With DFT (r2SCAN), we obtain for tetragonal In4 La2 Mg1 Zn3 (P-4m2) a bare conduction-electron plasma energy E_p of 3.99 eV, a lowest principal unscreened plasma frequency of 3.18 eV, a lowest-energy plasmon of 11.96 eV, a −ε_1/ε_2 at 633 nm of 0.08, a fraction of incident sunlight absorbed by an opaque specimen of 41 % and a visible light transmission (VLT) through a 10 nm film of 21 %.
With DFT (r2SCAN), we obtain for IrPdSn4 (P4/mmm) a bare conduction-electron plasma energy E_p of 5.23 eV, a lowest principal unscreened plasma frequency of 4.95 eV, a lowest-energy plasmon of 15.25 eV, a fraction of incident sunlight absorbed by an opaque specimen of 41 %, a visible light transmission (VLT) through a 10 nm film of 21 % and a width of the photon-energy range with hyperbolic dispersion of 0.00 eV.
With r2SCAN+rVV10, we obtain for orthorhombic Ir1 Sb2 Sr1 (Immm) a bare conduction-electron plasma energy E_p of 3.29 eV, a lowest principal unscreened plasma frequency of 2.44 eV, a lowest-energy plasmon of 15.34 eV, a fraction of incident sunlight absorbed by an opaque specimen of 53 %, a visible light transmission (VLT) through a 10 nm film of 32 % and a width of the photon-energy range with hyperbolic dispersion of 0.08 eV.
With r2SCAN+rVV10, we obtain for inverse perovskite La3SnN a bare conduction-electron plasma energy E_p of 4.14 eV, a lowest-energy plasmon of 11.08 eV, a fraction of incident sunlight absorbed by an opaque specimen of 51 %, a visible light transmission (VLT) through a 10 nm film of 32 % and an average interband contribution to Im(ε) in the 800–2500 nm range of 18.
Calculations on hexagonal Ir6 Mo1 Ti1 (P-6m2) with DFT (r2SCAN) yield a bare conduction-electron plasma energy E_p of 4.88 eV, a lowest principal unscreened plasma frequency of 4.63 eV, a fraction of incident sunlight absorbed by an opaque specimen of 38 %, a visible light transmission (VLT) through a 10 nm film of 8 %, a width of the photon-energy range with hyperbolic dispersion of 0.00 eV and an average interband contribution to Im(ε) in the 800–2500 nm range of 38.
With DFT (r2SCAN), we obtain for triclinic Ag1 Cu4 Pd4 (P-1) a bare conduction-electron plasma energy E_p of 5.53 eV, a lowest principal unscreened plasma frequency of 5.08 eV, a −ε_1/ε_2 at 633 nm of 0.49, a fraction of incident sunlight absorbed by an opaque specimen of 35 %, a visible light transmission (VLT) through a 10 nm film of 27 % and a width of the photon-energy range with hyperbolic dispersion of 0.00 eV.
Calculations on monoclinic Ge1 S1 Te2 Y4 (P2/m) with r2SCAN+rVV10 yield a bare conduction-electron plasma energy E_p of 3.44 eV, a lowest principal unscreened plasma frequency of 2.49 eV, a lowest-energy plasmon of 16.30 eV, a fraction of incident sunlight absorbed by an opaque specimen of 60 %, a visible light transmission (VLT) through a 10 nm film of 48 % and a width of the photon-energy range with hyperbolic dispersion of 0.33 eV.
With DFT (r2SCAN), we obtain for rhombohedral Al1 La2 Pd1 (R3m) a bare conduction-electron plasma energy E_p of 3.68 eV, a lowest principal unscreened plasma frequency of 3.31 eV, a lowest-energy plasmon of 10.87 eV, a −ε_1/ε_2 at 633 nm of 0.24, a fraction of incident sunlight absorbed by an opaque specimen of 40 % and a visible light transmission (VLT) through a 10 nm film of 25 %.